Task: estimate the r2SCAN+rVV10 result for the reaction CH3Cl(g) → CH3* + Cl* (dissociative adsorption) at two neighbouring top atoms (bare C and bare C) on otherwise H-passivated 4H-SiC(000-1) (0.98 nm² cell).
Answer: C-C distance at the transition state (a bond that the reaction forms) 3.26 Å, Cl-C distance at the transition state (a bond that the reaction forms) 1.84 Å, C-Cl distance at the transition state (a bond that the reaction breaks) 2.17 Å and lower bound on the transition state's imaginary frequency 634 cm-1